First-principles data

We ran PBEsol on cubic Al1 Co1 Li1 V1 in F-43m, no. 216 (-2.4% biaxial strain in the (001) plane) (remark: without LO-TO splitting) and found that its top zone-centre optical mode is 548 cm^-1.

When triclinic Al1 H1 S1 in P1, no. 1 is calculated with LDA, the mean atomic volume is 17.6 Å³/atom.

When orthorhombic Cs2 K2 Te4 Ti1 in C222, no. 21 is calculated with HSE06, the calculated band gap Eg is 2.51 eV.

We ran MS1 on tetragonal H2 O2 Sc1 Y1 in P-4m2, no. 115 and found that its mean atomic volume is 11.1 Å³/atom.